{"formula": "copper", "sg": "#225", "case": "cleavage fracture on a (100) plane decorated with In_Cu substitutional defects, In coverage 3.92 atoms nm⁻² or 1 per 4 primitive 1×1 cells, no net cell charge, cleavage through a 1.79 Å interlayer gap", "xc": "DFT (r2SCAN)", "remark": "not checked against measurements", "change in the rigid work of separation per In atom (from the pure crystal's) [eV]": -0.89, "peak traction (in rigid separation) [GPa]": 20.0, "relative change in the peak traction (from the pure crystal's) [%]": -15.0}